Compound; Space group; Case; Theory; Remark; Result
2H-MoTe2; P63/mmc; Bi on Mo's site; r2SCAN+rVV10 with HSE06 band edges; this method missed its lab check; highest stable charge 1 e
2H-molybdenum(IV) selenide; -; Cd substitutional on Mo; r2SCAN+rVV10 with HSE06 band edges; -; "highest stable charge 1 e; lowest stable charge -2 e"